DFT results

compound  system  functional  remark  result
amorphous phase of SrTiO3  reaction Sr-O + NH3 → Sr-NH2 + H-O of one molecule with one Sr-O bond, at one 2.5 Å bond picked as typical, with the attacked Sr bonded to 8 O, and the leaving O to 1 Ti and 3 Sr at angles of 94°, 106° and 114° to the bond  PBE0-D3(BJ) on r2SCAN+rVV10 geometries  not checked against measurements; a learned potential made the glass; other bonds change too; the search is unsure in glasses with a metal  insertion energy of the intact molecule from the gas phase to a site beside the bond in the empty glass 0.77 eV
GaP (gallium phosphide)  P_Ga, net spin 1 μB at charge +1 and 0 μB at charge 0  HISS  such values missed their lab check  reorganisation energy λ for q = +1, starting at the q = 0 equilibrium geometry 1.48 eV; reorganisation energy λ for q = 0, starting at the q = +1 equilibrium geometry 0.38 eV
interstitial H in amorphous In-Ga-Zn-O with an In:Ga:Zn atomic ratio of 3:2:1  174-atom sample no. 3, Fermi level at the conduction band minimum, against ½H2  DD-PBE0  a learned potential made the glass; not checked against measurements; includes a lasting rearrangement of the glass  formation energy of a hydroxyl with two nearby trapped electrons at the most stable site in charge state -1 0.16 eV
baddeleyite (zirconia)  C_i, net spin 0 μB at charge 0 and 1 μB at charge -1, in a metastable form at charge 0  HSE06 + one-dimensional multiphonon theory  one charge is never the lowest (negative U); from an extrapolated curve; such values missed their lab check badly, and real capture can be far faster  direct nonradiative multiphonon electron capture cross section at T = 300 K, initial charge state 0 1.2e-14 cm²; direct nonradiative multiphonon electron capture cross section at T = 150 K, initial charge state 0 1.7e-14 cm²; direct nonradiative multiphonon electron capture cross section at T = 450 K, initial charge state 0 8.7e-15 cm²; direct multiphonon rate coefficient for electron capture at T = 300 K into the defect with initial charge q = 0 7.7e-08 cm³/s; apparent activation energy for thermally activated electron capture, from σn(T) near 300 K, capture at charge 0 -0.02 eV